Calculations on an added F atom (bonded to 1 Si at 1.75 Å; 0.6 Å into the amorphous SiO2 from the interface at the Si face (0001) of 4H-SiC) at an O vacancy with added F (charge -1; 0.8 Å into the amorphous SiO2 from the interface at the Si face (0001) of 4H-SiC) in a stack of SiO2 on the polar faces of 4H-SiC with HSE06 (remark: one small model of the interface; the passivant doesn't stay bonded at the defect) yield an IAO atomic charge of fluorine in the electronic ground state of -0.56 e.
Calculations on an added F atom (bonded to 1 Al at 1.74 Å; 0.1 Å into the amorphous Al2O3 from the interface) at an As dangling bond (backed by one Al, one Ga and one In) with added F (charge -1; spin moment 1 μB; 0.3 Å into the In0.5Ga0.5As from the interface) in a stack of Al2O3 on As-terminated In0.5Ga0.5As(001) with HSE06 (remark: one small model of the interface; the alloy is an ordered stand-in; the passivant doesn't stay bonded at the defect; the defect has rebonded away from its first site) yield an IAO atomic charge of fluorine in the electronic ground state of -0.59 e.